Calculated properties

| compound | case | functional | remark | result |
|---|---|---|---|---|
| Ge(OH)2F-SiH3 + CH3C(O)OOH reaction in water (Ge-Si bond oxidation, cluster model of SiGe) | 3 further explicit waters, etchant at 1 mol/L, multistep oxidation | LC-ωPBE-D3(BJ)/SMD//B3LYP-D4 | this method missed its lab check; the change with temperature is unreliable; a lower path may exist; ωB97M-V's barriers for Ge and SiGe are far above those from measured etch rates | log10 of the Eyring rate per bond in s⁻¹ (80 °C, 1 mol/L of etchant) -0.4 |
| aqueous cleavage of the Si-O bond of Si(CH3)3-OSi(OH)3 (a cluster model of a silylated oxide or low-k film) by OH⁻ with N(CH3)4⁺ | 3 further explicit waters, etchant at 1 mol/L, its parts already together, associative path | r2SCAN-D4/SMD//B3LYP-D4 | this method missed its lab check; the change with temperature is unreliable | log10 of the Eyring rate per bond in s⁻¹ (80 °C, 1 mol/L of preassociated etchant) -0.4 |
| aqueous cleavage of the Si-Si bond of Si(OH)-Si across the dimer of a nine-atom cage cut from Si(100) and capped with H (a cluster model of silicon) by water | 3 further explicit waters, in pure water, direct path with no adduct | r2SCAN-D4/SMD//B3LYP-D4 | this method missed its lab check; the change with temperature is unreliable; a lower path may exist | log10 of the Eyring rate per bond in s⁻¹ (80 °C, in pure water) 1.6; log10 of the Eyring rate per bond in s⁻¹ (160 °C, in pure water) 2.1 |
| the aqueous cleavage of the Zr-O bond of Zr(OH)2F-OZr(OH)3 (a cluster model of ZrO2) by HF with H3O⁺ | 3 further explicit waters, etchant at 1 mol/L, its parts already together, a path on which the metal first binds the new group | PBE0-D3(BJ)/SMD//B3LYP-D4 | this method missed its lab check; the change with temperature is unreliable; the metal has fewer neighbors than in many solids, so may react far more easily than its film; the metal may hold too few waters; ωB97M-V's barriers on metals are below measured ones; forms with a further bridge, which can be much lower, were left out | log10 of the Eyring rate per bond in s⁻¹ (80 °C, 1 mol/L of preassociated etchant) 5.1 |
| Si–N bond cleavage in Si(CH3)(OH)2-NHSiH3 (a cluster model of SiCN) by HF in aqueous solution | 3 further explicit waters, etchant at 1 mol/L, associative path | DLPNO-CCSD(T)/CBS//B3LYP-D4 plus ωB97M-V/SMD solvation | this method missed its lab check; the change with temperature is unreliable; ωB97M-V's Si-N barriers are far below those from measured etch rates | log10 of the Eyring rate per bond in s⁻¹ (80 °C, 1 mol/L of etchant) 3.2 |
| Si-Si bond cleavage in Si(SiH3)2(OH)-SiH3 (a cluster model of silicon) by F⁻ in aqueous solution | 6 further explicit waters, etchant at 1 mol/L, associative path | r2SCAN-D4/SMD//B3LYP-D4 | this method missed its lab check; the change with temperature is unreliable; rough, as its top isn't a saddle | log10 of the Eyring rate per bond in s⁻¹ (80 °C, 1 mol/L of etchant) 1.5 |
| aqueous-phase attack of the H2PO4⁻ ion that cleaves the Si–N bond of Si(NHSiH3)2(OH)-NHSiH3 (a cluster representing silicon nitride) | 3 further explicit waters, etchant at 1 mol/L, associative path | PBE0-D3(BJ)/SMD//B3LYP-D4 | this method missed its lab check; the change with temperature is unreliable; ωB97M-V's Si-N barriers are far below those from measured etch rates | log10 of the Eyring rate per bond in s⁻¹ (80 °C, 1 mol/L of etchant) 3.5; log10 of the Eyring rate per bond in s⁻¹ (160 °C, 1 mol/L of etchant) 3.3 |
| splitting of the Zn(OH)(H2O)2-OZn(OH)(H2O)2 cluster at its Zn-O linkage by OH⁻ in aqueous medium (model for IGZO, ITO and other In, Ga, Zn or Sn oxides) | 3 further explicit waters, etchant at 1 mol/L, hydrolysis | r2SCAN-D4/SMD//B3LYP-D4 | this method missed its lab check; the change with temperature is unreliable; the metal has fewer neighbors than in many solids, so may react far more easily than its film; the metal may hold too few waters; ωB97M-V's barriers on metals are below measured ones; forms with a further bridge, which can be much lower, were left out | log10 of the Eyring rate per bond in s⁻¹ (80 °C, 1 mol/L of etchant) 6.8 |
| Si–Si bond scission by NH2O⁻ in water for the silicon model cluster Si(SiH3)2(OH)–SiH3 | 3 further explicit waters, etchant at 1 mol/L, associative path | LC-ωPBE-D3(BJ)/SMD//B3LYP-D4 | this method missed its lab check; the change with temperature is unreliable | log10 of the Eyring rate per bond in s⁻¹ (80 °C, 1 mol/L of etchant) 4.6 |
| Si-C bond breaking by F⁻ in the water-solvated Si(OH)3-CH3 cluster model of a low-dielectric-constant organosilicate | 3 further explicit waters, etchant at 1 mol/L, associative path | LC-ωPBE-D3(BJ)/SMD//B3LYP-D4 | this method missed its lab check; the change with temperature is unreliable | log10 of the Eyring rate per bond in s⁻¹ (80 °C, 1 mol/L of etchant) -14.4 |
| acidic Si–N hydrolysis (cluster: Si(CH3)(OH)2-NHSiH3, model for: SiCN, etchant: aq. H3O⁺) | 3 further explicit waters, etchant at 1 mol/L, associative path | PBE0-D3(BJ)/SMD//B3LYP-D4 | this method missed its lab check; the change with temperature is unreliable; ωB97M-V's Si-N barriers are far below those from measured etch rates | log10 of the Eyring rate per bond in s⁻¹ (80 °C, 1 mol/L of etchant) 4.7; log10 of the Eyring rate per bond in s⁻¹ (160 °C, 1 mol/L of etchant) 4.3 |
| Zr–N bond scission by HCl(aq) in the ZrF3-NHZr(OH)3 cluster model of an oxidized Zr nitride surface | 3 further explicit waters, etchant at 1 mol/L, its parts already together, a path on which the metal first binds the new group | r2SCAN-D4/SMD//B3LYP-D4 | this method missed its lab check; the change with temperature is unreliable; the metal has fewer neighbors than in many solids, so may react far more easily than its film; the metal may hold too few waters; ωB97M-V's barriers on metals are below measured ones; forms with a further bridge, which can be much lower, were left out | log10 of the Eyring rate per bond in s⁻¹ (80 °C, 1 mol/L of preassociated etchant) 4.0 |
| aqueous-phase Si–N bond cleavage by H2O in the silicon nitride model cluster SiF3-N(SiH3)2 | 3 further explicit waters, in pure water, associative path | DLPNO-CCSD(T)/CBS//B3LYP-D4 plus ωB97M-V/SMD solvation | this method missed its lab check; the change with temperature is unreliable; ωB97M-V's Si-N barriers are far below those from measured etch rates | log10 of the Eyring rate per bond in s⁻¹ (80 °C, in pure water) 4.5; log10 of the Eyring rate per bond in s⁻¹ (160 °C, in pure water) 4.3 |
| the aqueous oxidation of the Si-Si bond of Si(SiH3)(CH3)(OH)-SiH3 (a cluster model of silicon with carbon) by H2O2 | 3 further explicit waters, etchant at 1 mol/L, multistep oxidation | LC-ωPBE-D3(BJ)/SMD//B3LYP-D4 | this method missed its lab check; the change with temperature is unreliable | log10 of the Eyring rate per bond in s⁻¹ (80 °C, 1 mol/L of etchant) -9.8 |
| OH⁻-mediated Hf–O bond scission in the HfO2 model cluster Hf(OH)3-OHf(OH)3 in water | 1 further explicit water, etchant at 1 mol/L, hydrolysis | r2SCAN-D4/SMD//B3LYP-D4 | this method missed its lab check; the change with temperature is unreliable; the metal has fewer neighbors than in many solids, so may react far more easily than its film; the metal may hold too few waters; with so few waters the separated reactants lie too high, so the etchant seems too reactive; ωB97M-V's barriers on metals are below measured ones; forms with a further bridge, which can be much lower, were left out | log10 of the Eyring rate per bond in s⁻¹ (80 °C, 1 mol/L of etchant) 5.1 |
| aqueous cleavage of the Si-H bond of Si-H on the dimer of a nine-atom cage cut from Si(100) and capped with H (a cluster model of silicon) by F⁻ | 3 further explicit waters, etchant at 1 mol/L, associative path | PBE0-D3(BJ)/SMD//B3LYP-D4 | this method missed its lab check; the change with temperature is unreliable; B3LYP-D4 and ωB97M-V disagree, so the saddle may be misplaced; a lower path may exist | log10 of the Eyring rate per bond in s⁻¹ (80 °C, 1 mol/L of etchant) -10.6 |
| aqueous cleavage of the Si-Si bond of Si(OH)-Si at a corner of a ten-atom cage cut from silicon and capped with H, as on a (111) face (a cluster model of silicon) by water | 3 further explicit waters, in pure water, associative path | LC-ωPBE-D3(BJ)/SMD//B3LYP-D4 | this method missed its lab check; the change with temperature is unreliable | log10 of the Eyring rate per bond in s⁻¹ (80 °C, in pure water) -6.6; log10 of the Eyring rate per bond in s⁻¹ (160 °C, in pure water) -4.6 |
| OH⁻-mediated Ge–O bond scission in the GeO2 model cluster Ge(OH)3-OGe(OH)3 in water | 3 further explicit waters, etchant at 1 mol/L, associative path | r2SCAN-D4/SMD//B3LYP-D4 | this method missed its lab check; the change with temperature is unreliable | log10 of the Eyring rate per bond in s⁻¹ (80 °C, 1 mol/L of etchant) 7.4 |
| the aqueous oxidation of the Si-H bond of Si(SiH3)3-H (a cluster model of silicon) by H2O2 with NH3 | 3 further explicit waters, etchant at 1 mol/L, its parts already together, multistep oxidation | PBE0-D3(BJ)/SMD//B3LYP-D4 | this method missed its lab check; the change with temperature is unreliable | log10 of the Eyring rate per bond in s⁻¹ (80 °C, 1 mol/L of preassociated etchant) -4.8 |
| reaction of aqueous HF plus H3O⁺ that breaks the Hf–N bond in a Hf(OH)3-NH2 cluster representing the oxidized surface of hafnium nitride | 3 further explicit waters, etchant at 1 mol/L, its parts already together, a path on which the metal first binds the new group | ωB97M-V/C-PCM//B3LYP-D4 | this method missed its lab check; the change with temperature is unreliable; the metal has fewer neighbors than in many solids, so may react far more easily than its film; the metal may hold too few waters; ωB97M-V's barriers on metals are below measured ones | log10 of the Eyring rate per bond in s⁻¹ (80 °C, 1 mol/L of preassociated etchant) 1.4 |
| acid hydrolysis of the Si–N bond in the silicon nitride cluster model Si(NHSiH3)F2-NHSiH3 by H3O⁺ in aqueous solution | 3 further explicit waters, etchant at 1 mol/L, associative path | PBE0-D3(BJ)/SMD//B3LYP-D4 | this method missed its lab check; the change with temperature is unreliable; ωB97M-V's Si-N barriers are far below those from measured etch rates | log10 of the Eyring rate per bond in s⁻¹ (80 °C, 1 mol/L of etchant) 2.8; log10 of the Eyring rate per bond in s⁻¹ (160 °C, 1 mol/L of etchant) 3.0 |
| solution-phase Si–Br scission by HF (halogen-etched silicon model cluster Si(SiH3)3–Br, water as solvent) | 3 further explicit waters, etchant at 1 mol/L, associative path | LC-ωPBE-D3(BJ)/SMD//B3LYP-D4 | this method missed its lab check; the change with temperature is unreliable; rough, as its top isn't a saddle | log10 of the Eyring rate per bond in s⁻¹ (80 °C, 1 mol/L of etchant) 4.7 |
| aqueous cleavage of the Si-O bond of Si(CH3)3-OSi(OH)3 (a cluster model of a silylated oxide or low-k film) by acid hydrolysis with H3O⁺ | 3 further explicit waters, etchant at 1 mol/L, direct path with no adduct | r2SCAN-D4/SMD//B3LYP-D4 | this method missed its lab check; the change with temperature is unreliable; probably too high, as the hydronium must stay beside the bond | log10 of the Eyring rate per bond in s⁻¹ (80 °C, 1 mol/L of etchant) -3.1; log10 of the Eyring rate per bond in s⁻¹ (160 °C, 1 mol/L of etchant) -1.9 |
| Si–O bond cleavage in the silicon cluster model SiH(SiH3)2-OH by HF in aqueous solution | 3 further explicit waters, etchant at 1 mol/L, associative path | DLPNO-CCSD(T)/CBS//B3LYP-D4 plus ωB97M-V/SMD solvation | this method missed its lab check; the change with temperature is unreliable | log10 of the Eyring rate per bond in s⁻¹ (80 °C, 1 mol/L of etchant) 0.2 |